DFT results

formula; symmetry; case; functional; remark; total spin magnetic moment of the cell [μ_B]; max. atomic spin moment ms [μ_B]
NbVO₅; Pnma, orthorhombic; substitutional Mg on the vanadium site, 1-in-4 replacement; DFT (r2SCAN); -; 3; 0.941
modified spinel Zn₂SiO₄; -; substitutional Ag on the Zn site (site 2 of 3), 1-in-8 replacement; DFT (r2SCAN); -; 1; 0.465
CoZnSnO₄; Imma, orthorhombic; neutral Co-on-Zn antisite defect, 28-site supercell; hybrid DFT (HSE06); -; 15; 2.678
SrWO4; C2/c; Fe substituting for W, 1 in 4; DFT (r2SCAN); -; 2; 1.355
K₂AgCuTe₂; P-6m2, hexagonal; substitutional Pb on the Ag site, 1-in-4 replacement; DFT (PBEsol); doubtful: the moment doesn't fit the electron count, so bands are partly filled on this k-mesh; 0.556; 0.129
Ba₂RuInO₆; Fm-3m, cubic; substitutional Hg on the In site, 1-in-4 replacement; TM; not the ground state; 11; 1.925
ordered Hg₀.₂Zn₀.₈Te; I-4m2, tetragonal; substitutional Bi on the Te site (site 1 of 3), 1-in-25 replacement; r2SCAN+D3(BJ); doubtful; 0.284; 0.044
ordered Ga₀.₅Al₀.₅P₀.₅As₀.₅; Pmm2, orthorhombic; neutral Ga-on-As antisite defect, 32-site supercell; DFT (r2SCAN); doubtful; 0.223; 0.049